Simulation summary

At the r2SCAN+rVV10 level, 6H SiC(0001)B covered by hexagonal GaN(0001)A, lattice match 4 shows a work of separation of 7.22 J/m² and a shortest distance across of 1.88 Å.

At the r2SCAN+rVV10 with HSE06 band edges level, the orthorhombic MgSiN2(120)/tetragonal SnO2(100) interface, lattice match 3 shows a valence offset (film less substrate) of 1.01 eV and a conduction offset (film less substrate) of 3.75 eV.